Computed values

* gaseous (N,N'-diisopropylacetamidinato)copper dimer ([Cu(iPr-amd)]2), C atom (bonded to 2 N and C; one of 2 alike), isolated molecule: HSE06 ΔSCF on r2SCAN+rVV10 geometries (remark: its lab check passed, but lacked some of these elements) core-level C 1s binding energy (from the vacuum level, calibrated to one measured line) 291.59 eV, core-level C 1s binding-energy shift (relative to C bonded to 4 H in gaseous CH4) 0.75 eV
* a-InGaZnO4 (cooling rate 3 K/ps), Zn atom (bonded to 5 O; 3.17 Å from the defect) at an O vacancy (charge +2; the missing O was bonded to 2 In, 1 Ga and 1 Zn; nearest metals Zn at 2.0 Å, In at 2.4 Å, Ga at 2.6 Å, In at 2.8 Å and Zn at 3.2 Å): DFT-r2SCAN (remark: such values missed their lab check; a learned potential made the glass) quadrupole coupling C_Q of ⁶⁷Zn -19.0 MHz, field-gradient asymmetry η 0.59
* transition state of the first step in aqueous-phase Zr-O cleavage of the ZrO2 model compound Zr(OH)3-OZr(OH)3 by Cl⁻, 3 further explicit waters, etchant at 1 mol/L, a path on which the metal first binds the new group; at this point: Zr-Cl forms: B3LYP-D4/C-PCM Zr-O distance (bond to the leaving group) 2.227 Å, magnitude of the imaginary frequency 58 cm-1, Zr-Cl distance (forming bond) 3.416 Å, angle between the forming bond and the bond to the leaving group 63 degrees
* clean (110) surface of NiAl, Al atom (bonded to O and 2 C, and to Ni of the surface) of intact adsorbed AlMe2(OiPr), areal coverage of 1.08 per square nanometer: PBEsol ΔSCF on r2SCAN+rVV10 geometries (remark: its lab check passed, but had no case like this; its calibration, in a metal, may not carry over) core-level Al 2p3/2 binding energy (from the Fermi level, calibrated to one measured line) 72.43 eV
* grain-boundary Bi in fcc Cu, S11 (113)[1-10] symmetric tilt boundary, area per solute atom of 0.85 nm²: DFT-r2SCAN (remark: this method missed its lab check) segregation energy from a substitutional site in bulk Cu (negative if bound) (most stable site) -0.59 eV
* Al2O3 (amorphous, 7.2 surface OH per nm²), Si atom (bonded to 2 H and 2 N) of intact adsorbed SiH2(NMe2)2, areal coverage of 0.90 per square nanometer: r2SCAN ΔSCF on r2SCAN+rVV10 geometries (remark: its lab check passed, but had no case like this; one small patch, and a learned potential made the glass; the surface is metastable, as it has a lower form) core-level Si 2p3/2 binding energy (from the vacuum level of the adsorbate-free surface, calibrated to one measured line) 106.77 eV
* monoclinic P21/c ZrO2 with uncompensated V_O on 1.56% of the O sites, Zr32O63 supercell in its lowest-energy orientation, clamped to the -2% biaxially strained (001) plane of the polar phase: r2SCAN+rVV10 effective coordination number of Zr 6.5, mean bond length of Zr 2.122 Å, effective coordination number of O 3.4, mean bond length of O 2.122 Å
* MoSi2 [I4/mmm], dissolved Ge, rich limits set by the pure elements or spontaneous vacancies, ignoring other compounds: optB86b-vdW on r2SCAN geometries (remark: the same calculation in r2SCAN missed its lab check; may not be converged with the cell's size; this route is in doubt) equilibrium activation energy of diffusion by Si vacancies, from its most stable site (Mo-rich) 2.04 eV, equilibrium activation energy of diffusion by Si vacancies, from its most stable site (Si-rich) 2.73 eV
* clean Ru(0001), C atom (in C13H17HfO; bonded to 3 C and Hf; one of 2 alike) of reacted Hf(MeCp)2Me(OMe) (split into C13H17HfO (on Ru) and CH3 (on Ru)), areal coverage of 0.63 per square nanometer: r2SCAN ΔSCF on r2SCAN+rVV10 geometries (remark: not checked against measurements; other products may be lower) core-level C 1s binding-energy shift (relative to C bonded to 3 C and Hf in gaseous Hf(MeCp)2Me(OMe), after adding the adsorbate-free surface's work function) -0.23 eV, initial-state part of the C 1s shift (relative to C bonded to 3 C and Hf in gaseous Hf(MeCp)2Me(OMe), after adding the adsorbate-free surface's work function) 1.87 eV, final-state (screening) part of the C 1s shift (relative to C bonded to 3 C and Hf in gaseous Hf(MeCp)2Me(OMe), after adding the adsorbate-free surface's work function) -2.10 eV
* amorphous indium-zinc oxide (1:1 In:Zn), O atom (neighbours Zn at 1.94 Å (which has 4 O), In at 2.05 Å (4 O), In at 2.15 Å (6 O), Zn at 2.42 Å (5 O); 2.96 Å from the defect) at an O vacancy (charge +1; the missing O was bonded to 3 In; nearest metals In at 2.2 Å, In at 2.2 Å, In at 2.4 Å, Zn at 3.2 Å and Zn at 3.4 Å): HSE06 on r2SCAN geometries (remark: not checked against measurements; a learned potential made the glass; it may ionize in a larger cell; this form is never the stable one in HSE06) isotropic ¹⁷O hyperfine coupling -59.3 MHz, principal ¹⁷O hyperfine value (smallest in size) -49.9 MHz, principal ¹⁷O hyperfine value (middle in size) -50.1 MHz, principal ¹⁷O hyperfine value (largest in size) -78.0 MHz
* gaseous PtMe(cod), name: (1,5-cyclooctadiene)(methyl)platinum: ωB97X-D3(BJ) Hirshfeld charge on the Pt atom 0.24 e, Hirshfeld charge on the methyl ligand -0.26 e, Hirshfeld charge on the 1,5-cyclooctadiene ligand 0.02 e, Hirshfeld spin population on the Pt atom 0.72, Hirshfeld spin population on the methyl ligand 0.09, Hirshfeld spin population on the 1,5-cyclooctadiene ligand 0.20
* MgO (magnesium monoxide), As-on-O substitution (As(O)), net charge: +1, unpaired electrons: 2, free-carrier scattering omitted: PBEsol (partly with r2SCAN force constants) + T-matrix and Boltzmann transport (remark: the same calculation in r2SCAN missed its lab check on dopants that give free carriers; the defect's scattering is probably a little low; leaves out scattering by the defect's spin or reorientation) threshold defect concentration (lowering the lattice thermal conductivity at 300 K by 10%) 1.3e+19 cm⁻³, threshold defect concentration (lowering the lattice thermal conductivity at 300 K by 50%) 2e+20 cm⁻³
* aqueous-phase oxidation of SiH(GeH3)(SiH3)-GeH3 (a model cluster for SiGe) with H2O2 at the Si-Ge bond, microsolvated by 3 additional H2O, c(etchant) = 1 mol/L, oxidation in multiple steps: B3LYP-D4/C-PCM (remark: this method missed its lab check; ωB97M-V's barriers for Ge and SiGe are far above those from measured etch rates) Gibbs energy rise at 25 °C (between the two points that set ωB97M-V's barrier) 136.0 kJ/mol
* bare cubic TaN(100), distorted, reaction MoO2Cl2 → MoOCl2* + O*, A = 1.54 nm² per cell: r2SCAN+rVV10 (remark: this method missed its lab check on barriers; a higher saddle may lie on the way; its electronic state is in doubt; other bonds change too; the ideal slab's distortion is peculiar to this cell; the saddle may be that of another motion) activation barrier (from the adsorbed state) 1.31 eV, transition-state energy (relative to the separated reactants) -5.44 eV
* amorphous SiO2 with 4.1 OH per nm², reaction MoOF4 → MoOF3* + F* at a full inhibitor layer of acetic acid (bound by AcOH + OH* → C2H3O2* + H2O; 3.4 per nm²), 1.45 nm² cell: HSE06-D3(BJ)//r2SCAN+rVV10 (remark: not checked against measurements; one patch of a glass that a learned potential made; the slab has a lower form) transition-state energy (relative to the separated reactants) 0.58 eV, activation barrier (from the adsorbed state) 1.58 eV, shift of the transition-state energy by the inhibitor (inhibited less uninhibited surface, each at its best site) 0.75 eV, reaction energy (from the separated reactants to the adsorbed products) 0.43 eV
* C interstitial at SiO2/4H-SiC interfaces on the two polar faces, interface 2, 4H-SiC (000-1) (C face)/amorphous SiO2, d = 4.5 Å into the SiO2, in the +2 charge state bonded to 1 O + 1 Si, in the -2 charge state to 1 O + 2 Si: DFT-HSE06 (remark: one site in one model; this method missed its lab check) isotropic C-13 hyperfine coupling of the atom with the most spin (charge state -1) 220.1 MHz
* formation of the Sn(NH2)3⁺/NH2⁻ ion pair in electron collisions with free Sn(NH2)4 molecules: B2GP-PLYP-D3(BJ)//ωB97X-D3(BJ) (remark: not checked against measurements; a structure keeps a stray imaginary mode) thermochemical threshold energy at 0 K 9.02 eV
* elementary step *Zn(C2H5)2F + *MoOF3 → *MoO(C2H5)F3 + *Zn(C2H5)F on the Mo(110) surface: optB88-vdW//rev-vdW-DF2 (remark: this method puts whole depositions too far uphill; a bond is so stretched that an adsorbate may be little more than its pieces) reaction energy (each species adsorbed separately) 0.04 eV
* amorphous In-Ga oxide (In:Ga = 3:1), O atom (of those within 4 Å) whose 1s level changes most at an O vacancy (charge 0): r2SCAN with a full core hole (remark: such values missed their lab check; a learned potential made the glass; some sites may ionize in a larger cell; some sites aren't minima in HSE06; some sites include a lasting rearrangement of the glass) shift of the onset of the O K-edge absorption (relative to the same atom without the defect, mean over 14 sites) -0.32 eV, shift of the onset of the O K-edge absorption (relative to the same atom without the defect, lowest of 14 sites) -0.88 eV, shift of the onset of the O K-edge absorption (relative to the same atom without the defect, highest of 14 sites) 0.40 eV, scatter (1σ) of the shift of the onset of the O K-edge absorption (over 14 sites) 0.36 eV, shift of the onset of the O K-edge absorption (relative to the same atom without the defect, mean over the 5 sites where it's bonded to 2 In and 1 Ga) -0.32 eV, shift of the onset of the O K-edge absorption (relative to the same atom without the defect, mean over the 4 sites where it's bonded to 3 In) -0.38 eV
* gas-phase reaction As(NMe2)3 + HF → AsF(NMe2)2 + HNMe2: PBE0-D3(BJ) magnitude of the transition state's imaginary frequency 119 cm-1, F-H distance in the transition state (breaking bond) 1.485 Å, As-N distance in the transition state (breaking bond) 2.061 Å, N-H distance in the transition state (forming bond) 1.067 Å, As-F distance in the transition state (forming bond) 2.304 Å
* HfZrO4 (hafnium zirconate) [Pc, #7], N in an interstitial position (N(i)), polar orthorhombic phase, Hf and Zr in alternate (001) planes, charge 0, spin 1/2, about C1 symmetry, nucleus: O with 2 Zr at 2.01 to 2.22 Å and 1 Hf at 2.14 Å, 2.53 Å from the atom with the most spin: PBEsol on HSE06 geometries isotropic ¹⁷O hyperfine coupling a -8.01 MHz, axial ¹⁷O hyperfine coupling b (A∥ = a + 2b) -5.59 MHz, net spin on the atom (in its Voronoi cell) 0.035 electrons
* CO2 adsorbed on Si(111), with one CH3 on each top Si atom, coverage 0.87 per nm², intact: ωB97M-V//r2SCAN+rVV10 (remark: not checked against measurements; at best metastable, as a reacted form is lower in r2SCAN+rVV10) adsorption energy (negative if bound) -0.16 eV
* a-HfO2 with an OH site density of 6.7 sites/nm², reaction O-[C4H12NSi]* + Hf(MeCp)2Me(OMe) → O-Hf(MeCp)2(OMe)* + [C4H12NSi]Me (Hf(MeCp)2Me(OMe) = methoxo(methyl)bis(methylcyclopentadienyl)hafnium) at a full inhibitor layer of bis(dimethylamino)dimethylsilane (bound by SiMe2(NMe2)2 + H* → SiC4H12N* + C2H7N; 1.7 per nm²), less one molecule per cell,, 1.19 nm² periodic slab, gas held at 10 Pa: transition-state theory on rev-vdW-DF2//r2SCAN+rVV10 (remark: not checked against measurements; an unconfirmed saddle; one patch of a glass that a learned potential made; other bonds change too; with estimated vibrations) log10 of the net rate per site in s⁻¹, ignoring competing reactions (150 °C) -26.7, log10 of the net rate per site in s⁻¹, ignoring competing reactions (250 °C) -22.6, log10 of the net rate per site in s⁻¹, ignoring competing reactions (350 °C) -19.8
* second transition state in the aqueous cleavage of the Ge-Ge bond of Ge(GeH3)(OH)2-GeH3 (a cluster model of germanium) by OH⁻ with N(CH3)4⁺, 3 further explicit waters, etchant at 1 mol/L, its parts already together, associative path; at this point: Ge-Ge breaks: ωB97M-V/SMD//B3LYP-D4 Ge-Ge Wiberg bond order (bond to the leaving group) 0.20, intrinsic atomic orbital charge on the central Ge 1.28 e, intrinsic atomic orbital charge on the leaving Ge -0.37 e